DFT results

Crystal, Case, Method, Remark, Result
SnF₄(001), "top Sn atom (originally bonded to 6 F) carrying 4 acac (the surface has 4 F fewer), simulation cell with a 1.65 nm² cross-section parallel to the surface", r2SCAN+rVV10, "a state is an ion pair, not a neutral adsorbed molecule; a state may be metastable; crowded by its periodic images", "net Bader charge on the Sn atom 2.69 e; Q_Bader(ligands, total) -2.22 e; Sn atom outward displacement 4.34 Å; CN of Sn to the surface (remaining bonds, excluding ligands) 0.0"
zircon (ZrSiO₄), tin replacing zirconium (Sn_Zr), r2SCAN, -, Bader charge of the Sn atom in charge state 0 2.71 e; Bader charge of the Sn atom in charge state -2 1.61 e